DFT results

crystal & symmetry & functional & result \\
\hline
ZnScY2C & #123 & r2SCAN & resistivity times mean free path along worst axis 52.8 ×10⁻¹⁶ Ω m² \\
Ba2IrGe & Cm & r2SCAN+rVV10 & resistivity times mean free path along worst axis 212 ×10⁻¹⁶ Ω m² \\
ordered Sr1.5Ca0.5Zn & #99 & r2SCAN & resistivity times mean free path along worst axis 57.3 ×10⁻¹⁶ Ω m²; spin polarisation of current 1 % \\
Y4CN & #74 & r2SCAN & resistivity times mean free path along worst axis 46.1 ×10⁻¹⁶ Ω m² \\
Ti3Te4 & #12 & r2SCAN & resistivity times mean free path along worst axis 125 ×10⁻¹⁶ Ω m²; spin polarisation of current 86 % \\
Ag3La2 & #63 & r2SCAN & resistivity times mean free path along worst axis 45.1 ×10⁻¹⁶ Ω m² \\
La3AuC & C2/m & r2SCAN & resistivity times mean free path along worst axis 46.3 ×10⁻¹⁶ Ω m² \\
IrMn3Nb2 & #5 & r2SCAN & resistivity times mean free path along worst axis 26.2 ×10⁻¹⁶ Ω m² \\